Simulation summary

Formula, Symmetry, Case, Method, Remark, Result
CuIn4, Pm-3m, -, HSEsol, doubtful, DOS near E_F (about ±0.2 eV) 0.364 states/eV per atom
ScRh3, Pm-3m, -, AM05, -, DOS near E_F (about ±0.2 eV) 0.992 states/eV per atom; average Fermi velocity 3.826 10⁵ m/s
AlB3P2As2, P3m1, -1% biaxial strain in the (0001) plane, PBEsol, -, DOS near E_F (about ±0.2 eV) 0.267 states/eV per atom; strain energy 1.225 meV per atom; average in-plane stress (tensile positive) -1.101 GPa
Mg3YAu4, P4/mmm, on the lattice of Mg3YPd4, OFR2, -, DOS near E_F (about ±0.2 eV) 0.390 states/eV per atom
YMn2Cu, R3m, on the lattice of YMn2Zn, BEEF-vdW, -, DOS near E_F (about ±0.2 eV) 0.627 states/eV per atom; average Fermi velocity 1.670 10⁵ m/s; largest local spin magnetic moment μ_spin 0.000 μ_B
AgAl4, R-3m, -, r2SCAN+SOC, -, DOS near E_F (about ±0.2 eV) 0.291 states/eV per atom
Fe5Al3, Im-3m, -, r²SCAN, -, DOS near E_F (about ±0.2 eV) 0.760 states/eV per atom; DOS spin polarization near E_F -51.34 %; largest local spin magnetic moment μ_spin 2.775 μ_B
V4Mo, R-3m, at 8 GPa, TM, -, DOS near E_F (about ±0.2 eV) 1.358 states/eV per atom
CaGaSi, Pmmm, on the lattice of SrGaSi, HSE06, -, DOS near E_F (about ±0.2 eV) 0.303 states/eV per atom
Fe7Pd, Im-3m, -, HSE06, -, DOS near E_F (about ±0.2 eV) 0.506 states/eV per atom; DOS spin polarization near E_F -58.51 %; largest local spin magnetic moment μ_spin 3.163 μ_B
NbTi2Mo5, I4/mmm, -, rev-vdW-DF2, -, DOS near E_F (about ±0.2 eV) 1.011 states/eV per atom
SrPtGe3, I4mm, +3.6% uniaxial strain along [001], PBEsol, -, DOS near E_F (about ±0.2 eV) 0.308 states/eV per atom; strain energy 6.310 meV per atom; uniaxial stress (tension positive) 2.986 GPa
fluorite-type PtSn2, Fm-3m, "+2.4% biaxial strain in the (110) plane, other dimensions held", optB88-vdW, -, DOS near E_F (about ±0.2 eV) 0.426 states/eV per atom; average Fermi velocity 8.494 10⁵ m/s; strain energy 14.47 meV per atom; average in-plane stress (tensile positive) 3.581 GPa
ordered Cd0.5Zn0.5PbSb2, I-4, -, TM, -, DOS near E_F (about ±0.2 eV) 0.118 states/eV per atom
Zr2NbSi2, P4/mbm, -, PBEsol, -, DOS near E_F (about ±0.2 eV) 0.414 states/eV per atom; G_VRH 111.2 GPa; VRH Young's modulus 271.7 GPa; C11 321.9 GPa; C12 88.79 GPa; C13 102.4 GPa
TaRh2, Cmmm, -1.6% biaxial strain in the (001) plane, PBEsol, -, DOS near E_F (about ±0.2 eV) 0.515 states/eV per atom; strain energy 10.03 meV per atom; average in-plane stress (tensile positive) -7.040 GPa